Computed values

At the r2SCAN level, CsK3H4 (I4/mmm) (+2.4% biaxial strain in the (001) plane, other dimensions held) shows a calculated E_gap of 3.01 eV. At the MN15-L level, NbTiCN (P-6m2, #187) (on the lattice of NbMoCN) shows a DOS within ~0.2 eV of EF of 0.354 states/eV per atom. According to AM05, LaPd4Zn (Cmmm, #65) (-3% biaxial strain in the (100) plane) has a calculated E_gap of 0.00 eV. At the PET-OMAD-S (machine-learned potential) level, SnSi5 (I-4m2, #119) shows a lowest Γ-point phonon frequency excluding acoustic modes (imaginary reported as negative) of 76.00 1/cm, a κl,avg (300 K) of 29.95 W/(m·K), a 300 K lattice thermal conductivity (LTC) transverse to the c axis of 35.12 W/(m·K) and an isotropic average of the lattice thermal conductivity tensor at 300 K in the absence of isotopic disorder of 31.98 W/(m·K). According to PBEsol, SrCo3Ga2 (P6/mmm, #191) has a DOS within ~0.2 eV of EF of 1.199 states/eV per atom, a spin polarisation in the vicinity of the Fermi level of -55.76 %, a Voigt–Reuss–Hill shear modulus of 62.23 GPa, a Hill-averaged Young's modulus of 158.7 GPa, a c11 of 177.7 GPa and a c12 of 72.33 GPa. According to WC, LaPt2Ge2 (I4/mmm, #139) has a DOS within ~0.2 eV of EF of 0.632 states/eV per atom. At the r²SCAN+SOC level, ZrNi5 (Cmmm, #65) (+0.8% uniaxial strain along [010]) shows a DOS within ~0.2 eV of EF of 0.997 states/eV per atom, an E_strain of 0.337 meV/atom and a uniaxial tensile stress (negative in compression) of 0.987 GPa. At the r²SCAN+D3(BJ)-ATM level, ordered Hg0.75Cd0.25Se (R3m, #160) shows a heat of formation of -0.37 eV/atom.